The solute Al on the (100) surface of Cu (Fm-3m) (unreconstructed, with the step along [011], on the vicinal (9 -1 1) surface with terraces 11.4 Å wide, one Al per 7.6 Å of step, with Al in place of a top-layer Cu atom at the step's foot) was studied in PBEsol (remark: converged only to about 0.04 eV), where its change in work function (Φ − Φ_clean) equals 0.01 eV.